First-principles data

When monoclinic Ba2LaTaO6 (space group C2/m) is calculated with HSE06, the unit-cell parameter a is 10.51 Å, the unit-cell parameter b is 6.088 Å, the c lattice constant is 6.149 Å and the β angle of the conventional unit cell is 125.1 degrees. We ran r2SCAN on lead on the germanium site (Pb_Ge) in hexagonal Ti5Ge3 (space group P63/mcm) (1-in-12 replacement) and found that its unit-cell parameter a is 7.594 Å, its c lattice constant is 5.232 Å, its average distance from the dopant site to its 11 nearest neighbors is 2.861 Å and its volume change per atom is 2.057 %. We ran r2SCAN on Bi substituting for In in CsCl-type RhIn (space group Pm-3m) (1 in 16) and found that its unit-cell parameter a is 3.218 Å, its average distance from the dopant site to its 8 nearest neighbors is 2.805 Å and its volume change per atom is 1.298 %. We ran r2SCAN on tetragonal FeCo2S4 (space group I41/amd) and found that its unit-cell parameter a is 6.553 Å and its c lattice constant is 9.267 Å. We ran r2SCAN on zinc on the magnesium site (Zn_Mg) in orthorhombic Mg2La3Au3Sn (space group Amm2) (1-in-8 replacement) and found that its unit-cell parameter a is 4.342 Å, its unit-cell parameter b is 13.23 Å, its c lattice constant is 7.880 Å, its average distance from the dopant site to its 12 nearest neighbors is 3.233 Å and its volume change per atom is -0.724 %. When Ag substituting for Zn in LaPt2Zn2 (space group P2/m) (1 in 12) is calculated with r2SCAN, the unit-cell parameter a is 4.195 Å, the unit-cell parameter b is 4.121 Å, the c lattice constant is 5.697 Å, the average distance from the dopant site to its 4 nearest neighbors is 2.741 Å and the volume change per atom is 0.546 %. We ran HSE06 on ruthenium on the hafnium site (Ru_Hf) in scheelite-type HfGeO4 (12.5% Ru-doped) and found that its unit-cell parameter a is 4.841 Å, its c lattice constant is 10.52 Å, its average distance from the dopant site to its 8 nearest neighbors is 2.196 Å and its volume change per atom is -0.380 %. When tetragonal Rb2PoBr6 (space group I4/m) is calculated with r2SCAN, the unit-cell parameter a is 7.642 Å and the c lattice constant is 11.36 Å. We ran r2SCAN on Ta substituting for Nb in FeNbF6 (space group Fm-3m) (1 in 4) and found that its unit-cell parameter a is 8.019 Å, its average distance from the dopant site to its 6 nearest neighbors is 1.927 Å and its volume change per atom is 0.944 %. We ran r2SCAN on Ni substituting for Ir in Ba2Ir2BSn2 (space group C2/m) (1 in 8) and found that its unit-cell parameter a is 12.58 Å, its unit-cell parameter b is 4.620 Å, its c lattice constant is 8.137 Å, its d_avg (doped site to nearest atom) is 1.859 Å and its volume change per atom is -0.389 %. When silicon on the tellurium site (Si_Te) (6-fold site) in α-Bi2Te3 (1-in-21 replacement) is calculated with r²SCAN+D3(BJ), the unit-cell parameter a is 4.367 Å, the c lattice constant is 30.94 Å, the average distance from the dopant site to its 6 nearest neighbors is 2.999 Å and the volume change per atom is -2.647 %. We ran r2SCAN on La4Te2SeS (space group P2/m) and found that its unit-cell parameter a is 7.612 Å, its unit-cell parameter b is 4.383 Å and its c lattice constant is 7.747 Å.